With r²SCAN+D3(BJ), we obtain for monoclinic SnIrS4 in P2/m a length of lattice vector a of 5.033 Å, a lattice parameter b of 3.619 Å, a unit-cell parameter c of 6.332 Å, a density ρ of 6.323 g/cm³, an average nearest-neighbor distance of 2.398 Å and an angle β between the conventional lattice vectors a and c of 90.38 degrees.
With HSE06, we obtain for Te on the Mg site in rhombohedral magnesium carbodiimide in R-3m (on 1 of 8 sublattice sites) a unit-cell parameter c of 14.17 Å, an average distance from the dopant site to its 6 nearest neighbors of 2.518 Å and a volumetric strain based on volume per atom of 7.122 %.
With HSE06, we obtain for Er on the Y site in monoclinic SnYF7 in P21 (on 1 of 4 sublattice sites) (remark: doubtful) a computed maximum gap around the Fermi energy of 7.270 eV.
Calculations on the tetragonal PdMgSrSi2(100) surface in I-4m2 (6.3 Å slab) with LDA yield a WF of 3.41 eV.
With r2SCAN, we obtain for cubic In3Se4 in P-43m a Poisson's ratio (Voigt–Reuss–Hill average) of 0.449.
With mTASK, we obtain for trigonal Zn4Cd4S3Se5 in P3m1 a computed maximum gap around the Fermi energy of 2.474 eV and a computed HOMO-LUMO gap of 2.474 eV.
Calculations on a neutral Na-on-Ag antisite defect (site 2 of 2) in rhombohedral Ag2NaSbBr6 in R3 (supercell size: 30 atoms) with r2SCAN yield an average outward movement of the atoms coordinating the defect site of 0.058 Å and a greatest distance moved by any host atom of 0.085 Å.
Calculations on the tetragonal SnHgTl2Te4(100) surface in I-42m (12.6 Å slab) with HSE06 yield a computed smallest valence-to-conduction band gap at the same k-point of 1.354 eV.
With r2SCAN, we obtain for the triclinic Mo2W2Ta3(010) surface in P-1 (11.9 Å slab) (remark: doubtful: a label or description may not fit the structure that was computed) a specific surface energy of 3.46 J/m2.
Calculations on the rhombohedral PdMnS2(11-20) surface in R-3m (9.3 Å slab) with N12 (remark: doubtful: it includes the strain energy of another functional's geometry) yield a specific surface energy of 0.56 J/m2.
Calculations on Ta2WVS8 in P-6m2 with HSE06+D3(BJ) (remark: doubtful) yield an electronic DOS in a window of about ±0.4 eV centered on the Fermi energy of 0.154 states/eV per atom.
Calculations on tetragonal Au2IrMg3 in P4/mmm with PET-OMat-S (machine-learned potential) yield a volume of 17.0 Å³ per atom.
With PBEsol, we obtain for trigonal Bi2Sr2Ba in P-3m1 a m_h* (harmonic average over directions) of 0.148 mₑ, a Hill-averaged shear modulus G_H of 12.92 GPa, an isotropic Young's modulus in the Voigt–Reuss–Hill (VRH) scheme of 33.31 GPa, an elastic constant C11 of 51.94 GPa, an elastic constant C12 of 20.80 GPa and an elastic constant C13 of 22.21 GPa.
With PBEsol, we obtain for the tetragonal Pd2La2Ge(100) surface in P4/mbm (11.3 Å slab) a WF of 2.80 eV.
Calculations on the (100) surface of Mg2ZnN2 in C2/m (13.9 Å film) with HISS yield a valence band maximum below the vacuum level of 5.11 eV.
With vdW-DF2, we obtain for a neutral vacancy on the S sublattice in cubic Sn2CuS4 in Fd-3m (28-atom cell, chemical potentials of the pure elements) (remark: doubtful: it includes the strain energy of another functional's geometry) an E_form of 0.45 eV.
With HSE06, we obtain for a neutral vacancy on the O sublattice (site 1 of 6) in triclinic VSc2MgO6 in P1 (30-atom cell, chemical potentials of the pure elements) an E_form of 4.60 eV.
With r2SCAN, we obtain for the (11-20) surface of PdAg in P-6m2 (4.2 Å film) a specific surface energy of 1.45 J/m2.
Calculations on Cl on the S site (site 1 of 2) in trigonal PtSnS2Te2 in P3m1 (on 1 of 8 sublattice sites) with vdW-DF (remark: doubtful: it includes the strain energy of another functional's geometry) yield a substitution energy E_sub of -0.85 eV.
With r2SCAN, we obtain for a neutral Zr vacancy (site 2 of 2) in Zr2TiMo3N6 in P312 (36-atom cell, from the pure elements) an E_form of 2.92 eV.
With HSE06, we obtain for tetragonal Sr2AsBr in I41/amd a Hill-averaged shear modulus G_H of 19.76 GPa, an isotropic Young's modulus in the Voigt–Reuss–Hill (VRH) scheme of 48.31 GPa, an elastic constant C11 of 82.48 GPa, an elastic constant C12 of 16.29 GPa, an elastic constant C13 of 13.38 GPa and an elastic constant C33 of 33.60 GPa.
With MS1, we obtain for orthorhombic Pd2Pt2WMo in Pmm2 (remark: doubtful: it includes the strain energy of another functional's geometry) a formation energy from the elements of -0.31 eV/atom.
Calculations on the hexagonal WNiP2(10-10) surface in P63/mmc (11.5 Å slab) with r²SCAN+rVV10 yield a WF of 5.13 eV.
With PBEsol, we obtain for Y on the Ta site in trigonal TaHf2S4Se2 in P3m1 (on 1 of 4 sublattice sites) (remark: doubtful: it includes the strain energy of another functional's geometry) a substitution energy E_sub of -2.21 eV.